First-principles data

Compound; Case; Functional; Density of states within about 0.2 eV of the Fermi level [states/eV per atom]
ScAs; (001) film, about 14 Å thick, with Ti for the outermost Sc; HSE06; 0.492